Calculated properties

PBEsol run on Ti adatom on Pd(100) (remark: the same calculation in r2SCAN+rVV10 missed its lab check on metal adatoms; one such structure, met by chance) finished: E_ads relative to the isolated atom, incorporated or surface-restructured configuration = -8.109 eV
HSE06 on r²SCAN geometries run on amorphous In-Ga-Zn oxide (In:Ga:Zn = 3:2:1), O atom (bonded to 3 Ga; to 1 In and 2 Ga without the defect; 1.60 Å from the defect) at interstitial H (charge -1; as a hydroxyl; nearest metals Ga at 2.4 Å, In at 2.7 Å, Ga at 2.8 Å, Ga at 3.0 Å and Ga at 3.0 Å) (remark: such values missed their lab check; a learned potential made the glass; metals trap two of the electrons, and in HSE06 such forms are almost never as stable as charge +1) finished: C_Q (e²qQ/h) of ¹⁷O = -3.24 MHz
PBEsol ΔSCF on r²SCAN+rVV10 geometries run on SiO2(10-10) (α-quartz) hydroxylated with 7.6 vicinal silanols per nm², surface O atom (bonded to H and Si, and to B of the adsorbate; donating an H bond to O; 0.1 Å below the adsorbate-free surface's top heavy atom) beside intact adsorbed BCl3, at a coverage of 0.76/nm² (remark: its lab check passed, but had no case like this) finished: EB(O 1s) (adsorbate-free surface E_vac = 0, calibrated to one experimental line) = 539.60 eV, oxygen 1s core-electron binding energy shift (ΔCEBE) from the same level in the substrate = 1.52 eV
DD-r²SCAN run on aluminium nitride, pair made of Ca substituting for Al and Si substituting for Al (Ca_Al–Si_Al), lowest-energy configuration for each charge state (remark: not checked against measurements) finished: relaxation volume ΔV_rel of the +1 charge state, Fermi energy at the valence band edge = 8.4 Å^3, relaxation volume for q = +1, EF at the CBM = 15.4 Å^3, slope of defect formation energy vs. (001) biaxial tensile strain, charge state +1, Fermi level at VBM = -114 meV/%, minimum ∂E_form/∂ε over orientations, uniaxial tension along [100] with lateral relaxation, charge state +1, Fermi level at Ev = -66 meV/%, maximum strain derivative of the defect formation energy over orientations, uniaxial tension along [100], charge state +1, Fermi level at the VBM = -28 meV/%
HSE06 on r²SCAN geometries run on ZnTe:Li (F-43m, [Li] = 1.1×10²¹ cm⁻³, 6.25% of the Zn sublattice), neutral dopant repeated periodically, cell clamped at the dopant-free r2SCAN+rVV10 lattice, SO coupling ignored (remark: not checked against measurements) finished: E_VBM − EF of the pure host at equal hole concentration with a homogeneous compensating background charge = 0.260 eV
harmonic transition-state theory on RPBE//rev-vdW-DF2 run on the reaction BH2* → BH* + H* on Pt(111) (remark: no saddle was found on the path) finished: log10 k_fwd (s⁻¹) at 200 °C = 13.0, log10 k_fwd (s⁻¹) at 300 °C = 13.1, log10 k_fwd (s⁻¹) at 400 °C = 13.1, 300 °C reverse rate constant per site at unit coverages, log10(k/s⁻¹) = 5.7
optB86b-vdW run on AbA–BcB–AbA–CaC–BcB–CaC-stacked 6-layer WS2 slab, stacking written from the bottom layer up, anion sites capitalized (remark: not checked against measurements) finished: average electrostatic potential at the atoms of layer 2 relative to those of layer 1 (layers numbered from the bottom) = -48.9 mV, average electrostatic potential at the atoms of layer 3 relative to those of layer 2 (layers numbered from the bottom) = 57.0 mV, average electrostatic potential at the atoms of layer 4 relative to those of layer 3 (layers numbered from the bottom) = 57.7 mV, average electrostatic potential at the atoms of layer 5 relative to those of layer 4 (layers numbered from the bottom) = 57.2 mV, average electrostatic potential at the atoms of layer 6 relative to those of layer 5 (layers numbered from the bottom) = -64.0 mV
LAK on r²SCAN geometries run on amorphous In-Ga oxide (In:Ga = 1:1), O atom (bonded to 2 In and 1 Ga; 3.61 Å from the defect) at interstitial H (charge +1; as a hydroxyl; nearest metals In at 2.5 Å, In at 2.6 Å, In at 2.7 Å, Ga at 2.8 Å and Ga at 2.8 Å) (remark: such values missed their lab check; a learned potential made the glass; includes a lasting rearrangement of the glass) finished: C_Q (e²qQ/h) of ¹⁷O = 5.17 MHz
rev-vdW-DF2 run on uncovered β-Ga2O3 (010) surface, ordered monolayer of the phosphonic acid C18H39O3P (R-PO(OH)2 → RPO3H* + H*, R = octadecyl, H* on a surface anion), 4.37 × 10¹⁴ molecules/cm², 3 per cell (remark: this kind of calculation missed its lab check; such changes were mostly too negative; protons moved, so the layer isn't quite the equation's product) finished: work function shift relative to the uncoated surface, from the vacuum potential step in the absence of band bending = -1.13 eV
r²SCAN+rVV10 run on polar o-phase (Pca21) ZrO2 (001) film with 6 layers of metal ions and vacuum on both sides, P ∥ c, 1×2 supercell of area 53 Å², 2 OH⁻/H⁺ adsorbate pairs on the +/− polar faces, 1 Ba on Zr sites plus 1 V_O, dopants in the first cation layer at the + face (remark: not checked against measurements; includes a lasting rearrangement of the host; sensitive to the arrangement of H) finished: change in vacuum-level discontinuity on dopant incorporation (surface with positive polarization charge minus surface with negative polarization charge) = 0.29 eV
r2SCAN run on a-Ga-Zn-O (cation ratio Ga:Zn = 1:1), O atom (neighbours Ga at 1.84 Å (which has 4 O), Ga at 1.93 Å (5 O), Zn at 2.02 Å (4 O); 2.47 Å from the defect) at an O vacancy with one H 2.4 Å away (charge -1; as H on metal; the missing O was bonded to 1 Ga and 2 Zn; the metals nearest to the vacant site are Ga at 1.4 Å, Zn at 1.6 Å, Zn at 1.7 Å, Ga at 3.3 Å and Ga at 3.4 Å) (remark: such values missed their lab check; a learned potential made the glass; metals trap two of the electrons) finished: C_Q (e²qQ/h) of ¹⁷O = -4.73 MHz, ηQ = 0.69
DLPNO-CCSD(T)/CBS//B3LYP-D4 plus ωB97M-V/SMD solvation run on reaction H2O2 + Si(OH)3(SiH2PH2) → H2O + Si(OH)3(OSiH2PH2) in aqueous solution, 1 M undissociated species in pure water, implicit solvent only (remark: checked against only a few measurements) finished: Gibbs free energy of reaction at 25 °C = -559.4 kJ mol⁻¹
PBEsol run on bare InP(110), band of the In-O stretch of O bonded to In and Mo (one mode per cell) at the reacting site after the step MoO2Cl2 → MoO2Cl* + Cl*, 1.5 nm² supercell (remark: the product may have lower forms) finished: harmonic vibrational frequency = 317 cm⁻¹
transition-state theory with Eckart tunneling on PBE0-D3(BJ)//ωB97X-D3(BJ) run on the gas-phase abstraction Ir(EtCp)(CO)2 + OH → Ir(cyclo[C(CH2CH2)CHCHCHCH])(CO)2 + H2O (remark: not checked against measurements) finished: log10 rate constant (cm3 molecule-1 s-1, 100 °C, high-P limit) = -10.9, log10 rate constant (cm3 molecule-1 s-1, 200 °C, high-P limit) = -11.5, log10 rate constant (cm3 molecule-1 s-1, 300 °C, high-P limit) = -11.7, log10 rate constant (cm3 molecule-1 s-1, 400 °C, high-P limit) = -11.9
HSE06-D3(BJ)//r²SCAN+rVV10 run on hydroxylated HfO2 (monoclinic) (-111), 2.3 terminal + 2.3 bridging OH/nm^2, reaction O-H* + Sb(OEt)3 → O-Sb(OEt)2* + EtOH (first ligand exchange), surface cell area 1.31 nm² (remark: r2SCAN+rVV10 missed its lab check on barriers; other bonds change too; the path ends above the lowest product, and the step's own rise may be far lower; the saddle may be that of another motion) finished: overall energy barrier including desorption (largest rise from any state to a later one) = 1.27 eV
r²SCAN with HSE06 band edges run on dysprosium(III) oxide (space group Ia-3, no. 206), W in an interstitial position (W_i), growth conditions chosen to minimise the dopant's formation energy, W chemical potential 0 eV referenced to the element (remark: a lower state may be missing; the guest's 4f shell is frozen; not checked against measurements) finished: defect formation energy of the +2 charge state for EF at the valence band edge = -1.09 eV